Calculated properties

Mg/O co-substituted zinc-blende Al0.75Sc0.25N with cation-site Mg and anion-site O fractions of 2.08% and 2.08% respectively, stress-free, Al35Sc12MgN47O SQS supercell, one configuration by r2SCAN+rVV10 → volume per cation site 22.69 Å^3
polar orthorhombic (Pca21) Hf0.5Zr0.5O2 with Si on 6.25% of the cation sites, stress-free, one quasi-random Hf15Zr15Si2O64 cell, uniform polarization reversal with oxygen crossing the cation planes, through Pbcm by r2SCAN+rVV10 → volume per cation site (TS) 32.81 Å^3, calculated band-gap energy (at the transition state) 4.53 eV
Al- and V-codoped o-HfO2 (Pca2₁), Al at 3.12% and V at 3.12% of the cation sublattice, stress-free, Hf30AlVO64 SQS supercell, one configuration by r2SCAN+rVV10 → volume per cation site 32.98 Å^3, average polar anion displacement relative to the fluorite structure 0.255 Å
Lu-substituted wurtzite Al0.67Sc0.33N (2.08% cation-site substitution), 0 GPa, one Al31Sc16LuN48 quasirandom supercell, spatially uniform +P to −P switching through P6_3/mmc by r2SCAN+rVV10 → volume per cation site (TS) 22.24 Å^3, c/a at the transition state 1.293, calculated band-gap energy (at the transition state) 1.97 eV
polar o-Hf0.5Zr0.5O2 with 6.25% of the cations replaced by Al and 1.56% of the O sites left vacant as compensation, (001) film, -2% epitaxial strain, one Hf15Zr15Al2O63 SQS supercell by r2SCAN+rVV10 → volume per cation site 32.29 Å^3, average polar anion displacement relative to the fluorite structure 0.255 Å, average in-plane stress (positive = tensile, negative = compressive) -9.3 GPa
charge-compensated La/Ge co-doped polar orthorhombic Hf0.5Zr0.5O2 (Pca2_1) with La on 6.25% and Ge on 3.12% of cation sites and vacancies on 1.56% of O sites, stress-free, Zr15Hf14La2GeO63 SQS supercell, one configuration by r2SCAN+rVV10 → volume per cation site 34.37 Å^3, average polar anion displacement relative to the fluorite structure 0.243 Å
La-doped wurtzite AlN with La on 25% of cation sites, confined to alternate (0001) planes, σ = 0, Al36La12N48 supercell by r2SCAN+rVV10 → volume per cation site 25.50 Å^3, lattice constant ratio (c/a) 1.630, average internal parameter u 0.3788
Sc-substituted wurtzite AlN (12.5% cation-site substitution), stress-free, Al42Sc6N48 SQS supercell, one configuration by r2SCAN+rVV10 → volume per cation site 21.60 Å^3, lattice constant ratio (c/a) 1.581, average internal parameter u 0.3854
AlN with dual cation substitution by Ca (8.33%) and Si (8.33%) in the layered-hexagonal (h-BN-type) phase, layers held planar, on a wurtzite-phase (0001) template at +3% epitaxial strain, single quasirandom Al40Ca4Si4N48 supercell by r2SCAN+rVV10 → volume per cation site 19.54 Å^3, lattice constant ratio (c/a) 1.333, average in-plane stress (positive = tensile, negative = compressive) -14.9 GPa
polar o-ZrO2 with 6.25% of the cations replaced by Nd and 1.56% of the O sites left vacant as compensation, stress-free, Zr30Nd2O63 SQS supercell, one configuration by r2SCAN+rVV10 → volume per cation site 34.46 Å^3, average polar anion displacement relative to the fluorite structure 0.273 Å
Gd-substituted wurtzite GaN (8.33% cation-site substitution), film orientation (0001), biaxial strain -3%, one Ga44Gd4N48 SQS, switching path: uniform, via layered hexagonal by r2SCAN+rVV10 (remark: 4f levels left out) → volume per cation site (TS) 25.52 Å^3, c/a at the transition state 1.907, calculated band-gap energy (at the transition state) 1.73 eV
charge-compensated Al/Si co-doped polar orthorhombic Hf0.5Zr0.5O2 (Pca2_1) with Al on 6.25% and Si on 3.12% of cation sites and vacancies on 1.56% of O sites, mechanically free, single SQS configuration Zr15Hf14Al2SiO63, uniform polarization flip, spacer layers turn polar and polar layers turn into spacers by r2SCAN+rVV10 (remark: the polar phase is strongly distorted) → volume per cation site (TS) 33.07 Å^3, calculated band-gap energy (at the transition state) 4.05 eV
rock salt GaN, variable-cell relaxation to zero stress by r2SCAN+rVV10 → volume per cation site 18.65 Å^3
rock salt GaN with Ca on 4.17% of the cation sites and Nb on 2.08% of the cation sites, stress-free, one quasi-random Ga45Ca2NbN48 cell by r2SCAN+rVV10 → volume per cation site 19.16 Å^3
wurtzite Al0.75Sc0.25N with Ca on 2.08% of the cation sites and Zr on 2.08% of the cation sites, stress-free, one quasi-random Al34Sc12ZrCaN48 cell by r2SCAN+rVV10 → volume per cation site 22.88 Å^3, lattice constant ratio (c/a) 1.548, average internal parameter u 0.3918
wurtzite AlN with Mg on 8.33% of the cation sites and Hf on 8.33% of the cation sites, stress-free, one quasi-random Al40Mg4Hf4N48 cell, uniform polarization reversal through the layered hexagonal structure by r2SCAN+rVV10 → volume per cation site (TS) 20.65 Å^3, c/a at the transition state 1.299, calculated band-gap energy (at the transition state) 2.58 eV